strontium magnesium titanium oxide SrMg₃₀TiO₃₂ [P4/mmm, No. 123] | r²SCAN+U | Ti atomic magnetic moment μ(Ti): 1.33 μB
lanthanum rhodium silicide LaRhSi₃ [I4mm, No. 107] | r2SCAN | imaginary part of the interband dielectric function at 3 eV: 16 | imaginary part of the interband dielectric function at 5 eV: 10
potassium sodium lead sulfide KNaPbS₂ [C2/m, No. 12] | r²SCAN+rVV10 | V/N: 30.0 Å^3/atom
potassium praseodymium neodymium sulfide K₃PrNd₂S₆ [C2/m, No. 12] | r²SCAN+rVV10 | b-axis electron effective mass: 0.51 m_0 | electron effective mass along the a axis: 0.51 m_0 | conduction-band effective mass normal to the (001) plane: 0.72 m_0
CeYPt₂ intermetallic [Amm2, No. 38] | r2SCAN | ΔEf: -1.27 eV atom⁻¹
Ba2YF7 [Pnma] | r2SCAN | effective mass of holes in the a direction: 2.4 m_0
EuCu₄Al₈ intermetallic [I4/mmm, No. 139] | r2SCAN | second-order elastic constant C11: 206 GPa | second-order elastic constant C12: 63.2 GPa | second-order elastic constant C13: 53.0 GPa | second-order elastic constant C33: 210 GPa | second-order elastic constant C44: 72.7 GPa | second-order elastic constant C66: 78.5 GPa
niobium cobalt arsenide Nb₄Co₅As₅ [I4̄, No. 82] | r2SCAN | m* of holes parallel to the (001) plane: 11 m_0 | hole effective mass along c: 2.5 m_0
Li₂Fr₂P₂S₆ [C2/m, No. 12] | r²SCAN+rVV10 shifted to the HSE06 gap | refractive index (589 nm, 31° from c): 2.01 | n(589 nm) at 39° from the a axis: 2.06 | refractive index at 589 nm for light polarized along b: 2.12
barium manganese iron fluoride BaMnFeF₇ [P2₁/c, No. 14] | r²SCAN+U | Mn atomic magnetic moment μ(Mn): 4.20 μB | Fe atomic magnetic moment μ(Fe): -4.04 μB
sodium platinum fluoride NaPtF₆ [R3̄, No. 148] | r2SCAN | ΔEf: -1.87 eV atom⁻¹
C₄H₂N₂O₄ [P2₁2₁2₁, No. 19] | r²SCAN+rVV10 shifted to the HSE06 gap | index of refraction for a-polarized light (589 nm): 1.90 | refractive index at 589 nm for light polarized along b: 1.89 | index of refraction for c-polarized light (589 nm): 1.65
potassium strontium plutonium fluoride K₂SrPuF₈ [I4̄m2, No. 119] | r²SCAN shifted to the HSE06 gap | RI at 589 nm (polarization ⊥ c): 1.49 | index of refraction for c-polarized light (589 nm): 1.50
Zr2V3Ru [P63/mmc] | r2SCAN | imaginary part of the interband dielectric function at 0.5 eV: 70 | imaginary part of the interband dielectric function at 0.75 eV: 65 | imaginary part of the interband dielectric function at 1 eV: 59 | imaginary part of the interband dielectric function at 1.25 eV: 50 | imaginary part of the interband dielectric function at 1.5 eV: 48 | imaginary part of the interband dielectric function at 2 eV: 27
HfCo4Ag [F-43m] | r2SCAN | magnitude of ms(Hf) with SOC: 0.39 μB | magnitude of ms(Co) with SOC: 1.74 μB | total ms (with SOC): 5.75 μB per formula unit
Nb [Fddd] | r2SCAN | minimum Nb–Nb interatomic distance: 2.74 angstrom